Compound & System & Method & Remark & Result \\
\hline
the reaction CH3C(O)2CC(CH2)O* → CH3C(O)O* + CH2C(C)O* on Rh(211) & - & optB88-vdW//rev-vdW-DF2 & not checked against measurements & energy change of the surface reaction, each species adsorbed on its own -1.36 eV \\
the reaction Ir(CO)* → Ir* + CO* on Ir(111) & - & optB88-vdW//rev-vdW-DF2 & this method puts whole depositions too far uphill & energy change of the surface reaction, each species adsorbed on its own 0.12 eV \\
the reaction TaF3* → TaF2* + F* on Al-terminated Al3Ta(110) & - & rev-vdW-DF2 & this method puts whole depositions too far uphill & energy change of the surface reaction, each species adsorbed on its own 0.27 eV \\
AlN(0001), with NH2 on three in four of the top Al atoms and NH3 on the rest & reaction Ru(acac)2(CO)2 → Ru(acac)2(CO)* + CO (Ru(acac)2(CO)2 = bis(acetylacetonato)dicarbonylruthenium), 1.00 nm² cell & r2SCAN+rVV10 & not checked against measurements; the polar slab has an unscreened field & ΔE$_r$ for forming the adsorbed products from the non-interacting reactants 0.13 eV; ΔE, separated reactants → separated products 0.36 eV; byproduct desorption energy, E$_{des}$ 0.23 eV \\
Mo(110) with 0.9 Br per nm² on its terrace & etch step *MoBr2 + *Br → MoBr3(g) (the Mo is an adatom, and takes Br from the terrace), 1.12 nm² cell & r2SCAN+rVV10 & not checked against measurements; other bonds change too; the open-shell product is less sure & ΔE to the separated products 6.57 eV; reaction energy of the product desorption step 5.98 eV \\
bare W(110) & reaction MoO2Cl2 → MoO2Cl* + Cl* at a full inhibitor layer of butanethiol (bound by BuSH → C4H9* + S* + ½ H2; 2.7 per nm²), less one molecule per cell,, 1.48 nm² cell & optB88-vdW//r2SCAN+rVV10 & not checked against measurements & ΔE$_r$ for forming the adsorbed products from the non-interacting reactants -4.36 eV \\
CHCO* → CHC* + O* on Cu(111) & - & optB88-vdW//rev-vdW-DF2 & not checked against measurements & energy change of the surface reaction, each species adsorbed on its own 1.01 eV \\
clean Ru(0001) surface & reaction Hf(NEtMe)4 → Hf(NEtMe)3* + NEtMe* (Hf(NEtMe)4 = tetrakis(ethylmethylamido)hafnium) at a full inhibitor layer of pyridine (bound by pyridine → pyridine*; 2.5 per nm²), simulation cell cross-section 1.57 nm² & rev-vdW-DF2//r2SCAN+rVV10 & not checked against measurements; the inhibitors move aside, over an unknown barrier & ΔE$_r$ for forming the adsorbed products from the non-interacting reactants -0.56 eV \\
surface step C$_2$H$_5$* + O* → CH$_3$CH* + OH* on the (111) face of platinum & - & RPBE//rev-vdW-DF2 & not checked against measurements & energy change of the surface reaction, each species adsorbed on its own 0.08 eV \\
the reaction CHC(CH)CH* → CHCCH* + CH* on Si-terminated hexagonal MoSi2(10-11) & - & r2SCAN+rVV10//rev-vdW-DF2 & not checked against measurements & energy change of the surface reaction, each species adsorbed on its own -0.12 eV \\
reaction cyclo[CH2CH2CH2CHCH2CH2CHCH]* → cod* + H* on Si-terminated IrSi(011) (axes b < a < c) & cod: 1,5-cyclooctadiene & r2SCAN+rVV10//rev-vdW-DF2 & not checked against measurements & energy change of the surface reaction, each species adsorbed on its own 0.23 eV \\
the reaction CH3Cl* → CH3* + Cl* on Si-terminated C54-TiSi2(111) & - & rev-vdW-DF2 & not checked against measurements & energy change of the surface reaction, each species adsorbed on its own -1.27 eV \\
OH-covered a-InGaZnO$_4$ with 6.9 OH nm⁻² & reaction O-H* + O-SiMe2(NMe2)* → (O)2SiMe2* + HNMe2 (later ligand exchange; following O-H* + SiMe2(NMe2)2 → O-SiMe2(NMe2)* + HNMe2; the grafted Si is bonded to one O of the surface), periodic surface cell, 1.16 nm² & r2SCAN+rVV10 & not checked against measurements; one patch of a glass that a learned potential made & energy change of reaction to the separated products at the most favorable site identified 0.20 eV \\
clean Si(001)-2x1 with its in-plane lattice constant changed by −1.5% & reaction Si2H6(g) → SiH3* + SiH3* (dissociative adsorption; the two halves go to facing atoms of two dimer rows) at whichever two nearby dimer atoms give the lowest path (bare Si and bare Si), periodic surface cell, 2.29 nm² & RPBE//r2SCAN+rVV10 & not checked against measurements; a state with two lone dangling bonds may have a lower, spin-polarized form & reaction energy with the separated reactants as the zero of energy, to the product -1.12 eV \\
amorphous SiO$_2$ film surface with an areal OH density of 4.1/nm² & reaction [C5H13O2Si]* + Mo(cht)(CO)3 → [C5H13O2Si]Mo(cht)(CO)2* + CO (Mo(cht)(CO)3 = tricarbonyl(cycloheptatriene)molybdenum) at a full inhibitor layer of trimethoxy(propyl)silane (bound by Si(nPr)(OMe)3 + H* → SiC5H13O2* + CH4O; 2.8 per nm²), simulation cell cross-section 1.45 nm² & rev-vdW-DF2//r2SCAN+rVV10 & not checked against measurements; one patch of a glass that a learned potential made; the slab has a lower form & ΔE$_r$ for forming the adsorbed products from the non-interacting reactants 1.33 eV; ΔE, separated reactants → separated products 1.46 eV \\
dissociation of adsorbed CoCl into adsorbed Co and Cl on Si-terminated CoSi$_2$(111) & - & RPBE//rev-vdW-DF2 & this method puts whole depositions too far uphill & energy change of the surface reaction, each species adsorbed on its own 0.02 eV \\